Calculated properties

| Crystal | Symmetry | System | Method | Remark | Result |
|---|---|---|---|---|---|
| antiferrodistortive strontium titanate | - | Mn replacing Ti (Mn_{Ti}), charge 0, spin 3/2, about C1 symmetry, nucleus: Mn with 6 O at 1.86 to 1.96 Å, part of the defect and with the most spin | DD-PBE0 on HSE06 geometries | some of the distortion may be the host's own; its structure isn't quite that of the measured centre | atomic spin population (Voronoi partitioning) 2.810 electrons |
| monoclinic gallium oxide | - | vacancy-C pair (V_{O}–C_{O}), on the O site with 3 Ga neighbours at a mean 1.91 Å and the O site with 4 Ga neighbours at a mean 2.01 Å, net spin 1 μB at charge +1 and 0 μB at charge 0, in a metastable form at charge 0 | HISS | one charge is never the lowest (negative U); the host also self-traps holes; such values missed their lab check | Eem for hole capture at q = 0 (vertical, if radiative) 3.22 eV |
| reaction Ir(cod)(Cp)* + O* → Ir(Cp)* + cyclo[CH(O)CH2CH2CHCHCH2CH2CH]* on Ir(211) | - | cod: 1,5-cyclooctadiene | harmonic transition-state theory on rev-vdW-DF2 | this method missed its lab check on barriers; the saddle is only one stage's, and another may be higher; the barrier may be far too high, as the path may not begin at the reactant's lowest pose; DFT didn't follow the whole path | log10 of the reverse rate constant in s⁻¹ at 300 °C, per site at unit coverages -23.3 |
| unmodified GaN (101̄0) surface | - | ordered monolayer of the phosphonic acid C7H9O3P (R-PO(OH)2 → RPO3H* + H*, R = benzyl, H* on a surface anion), 2.43 molecules per nm², 2 per cell | rev-vdW-DF2 | protons moved, so the layer isn't quite the equation's product | average number of bonds formed with the substrate 2 per molecule; mean bonding distance between oxygen in the molecule and gallium in the surface 1.88 angstrom |
| zinc telluride (ZnTe) | - | Li interstitial (Liᵢ), with the pure elements as reservoirs | r²SCAN+rVV10 with HSE06 band edges | a lower state may be missing; not checked against measurements | formation energy for EF in the middle of the band gap -0.49 eV; q minimizing the formation energy E_f(q) at EF = Eg/2 above the VBM 1 e |
| fluorine-doped rutile GeO₂ (P42/mnm), 3.12% O-site substitution, 2.2×10²¹ cm⁻³ | - | periodic array of neutral dopants, at the undoped r2SCAN lattice, no spin-orbit coupling | LAK on r²SCAN geometries | not checked against measurements | EF − EC 1.517 eV |
| bare monoclinic HfO2(-111) | - | F atom (bonded to Cl, and to Hf of the surface; F-Cl 1.85 Å, F-surface Hf 2.29 Å) of intact adsorbed ClF3, coverage 0.76 per nm² | r²SCAN+rVV10 | at best metastable, as a reacted form is lower | vertical distance above the highest heavy atom of the adsorbate-free surface 1.2 angstrom |
| silicon (Si) | - | Cr-Zn pair (Crᵢ–Zn_{Si}), charge 0, spin 2, about Cs symmetry, nucleus: Si with 4 Si at 2.33 to 2.41 Å and 1 Cr at 2.55 Å, 2.55 Å from the atom with the most spin | HSE06 | the isotropic part lacks core polarization | isotropic part of the ²⁹Si hyperfine tensor 9.75 MHz; anisotropic part b of the silicon-29 hyperfine interaction (where A∥ = a + 2b) 0.70 MHz |
| cubic scandium oxide | - | Pt interstitial (Ptᵢ) | HSE06 | the guest may have taken a host atom's site | shortest Pt–O bond length, q = -2 2.28 angstrom |
| gaseous Ta(NtBu)Br2 | - | name: dibromo(tert-butylimido)tantalum | binary-encounter-Bethe (BEB) theory on G0W0 levels//ωB97X-D3(BJ) | not checked against measurements | Maxwellian electron-impact ionization rate coefficient at Te = 2 eV 8.9e-16 m³/s; Maxwellian electron-impact ionization rate coefficient at Te = 3 eV 6.9e-15 m³/s; Maxwellian electron-impact ionization rate coefficient at Te = 5 eV 4.3e-14 m³/s; Maxwellian electron-impact ionization rate coefficient at Te = 10 eV 2.1e-13 m³/s |
| proton bound to O at the head-to-tail 90° domain wall on (011) in polar orthorhombic (Pca21) Hf0.5Zr0.5O2 | - | a twin that exchanges b and c, by the operation (a,c,b), cations ordered in planes that alternate along a, charge +1, defect at (0.25, 0.75, 0.75) of the non-polar parent's cell, 3-fold O site, one defect per 75 Å² of wall, wall moving with oxygen staying in its cation tetrahedron | r²SCAN on r²SCAN+rVV10 geometries | not checked against measurements | domain-wall motion barrier without the defect, for the same wall area 0.054 eV |
| elementary step NH₃(ads) + Br(ads) → NH₂(ads) + HBr(ads) on C54-TiSi₂(131) (Si/Ti termination, axes a < b < c) | - | - | harmonic transition-state theory on RPBE//rev-vdW-DF2 | - | log10 of the forward rate constant in s⁻¹ at 200 °C, per site at unit coverages -11.9; log10 of the forward rate constant in s⁻¹ at 300 °C, per site at unit coverages -7.8; log10 of the forward rate constant in s⁻¹ at 400 °C, per site at unit coverages -5.0; log10 of the reverse rate constant in s⁻¹ at 300 °C, per site at unit coverages 8.2 |
| amorphous Ga-Zn-O with Ga:Zn = 1:2 | - | O atom (neighbours Zn at 1.88 Å (which has 4 O), Zn at 1.89 Å (3 O), Zn at 1.91 Å (4 O); 3.21 Å from the defect) at an O vacancy (charge 0; the missing O was bonded to 1 Ga and 3 Zn; nearest metals Zn at 1.6 Å, Zn at 1.7 Å, Ga at 1.8 Å, Zn at 2.3 Å and Zn at 3.5 Å), 1 eV broadening, energy scale calibrated to ZnO's measured peak | LAK with a full core hole on r²SCAN geometries | not checked against measurements; a learned potential made the glass | X-ray absorption cross-section σ at O K-edge peak 1 of 4 1.02 Mb; oxygen K-edge photoabsorption cross section at peak 2 of 4 0.76 Mb; photoabsorption cross-section σ at the 3rd of 4 O K-edge peaks 0.56 Mb; cross section at the 4th of 4 maxima in the O K-edge XANES 0.51 Mb |
| aluminum nitride (AlN) | - | vacancy-Ge pair (V_{Al}–Ge_{Al}), charge +1, spin 3/2, about Cs symmetry, nucleus: Al with 4 N at 1.87 to 1.88 Å, 1.88 Å from the atom with the most spin, mean of 2 alike | PBEsol on HSE06 geometries | the isotropic part lacks core polarization | isotropic hyperfine parameter a for ²⁷Al -7.97 MHz; b(²⁷Al) = (A∥ − A_iso)/2 0.38 MHz |
| SiH₂CH₃* → SiHCH₃* + H* on the Ni/Si-terminated NiSi(010) surface (lattice parameters b < a < c) | - | - | r²SCAN+rVV10//rev-vdW-DF2 | the same calculation in rev-vdW-DF2 missed its lab check; a bond is so stretched that an adsorbate may be little more than its pieces; the path may not begin at the reactant's pose; no saddle, as the path falls straight to the products | Ea along the proposed path (from the adsorbed reactant) 0.09 eV |
| cubic nickel disilicide (NiSi₂) | Fm3̄m | W randomly substituted for Ni, 12.1 per 100 lattice sites, or 36% of the Ni sites, atoms at rest, averaged over directions | LDA + Kubo-Greenwood on PBEsol geometries | many defects may have changed form on relaxing; a cell changed shape, which a film might not allow; not fully relaxed | ρ0 211 μΩ cm; residual electrical resistivity normalized by defect concentration 17 μΩ cm per % of sites |